DFT results

Calculations on TaNbS4 (Pm) with RPA@r²SCAN (remark: doubtful: the cells may differ in a second way, such as a distortion that only some of them made, so their differences needn't come from the stated change) yield an energy of mixing from TaS2 and NbS2 in the R3m structure of -1.781 meV/atom.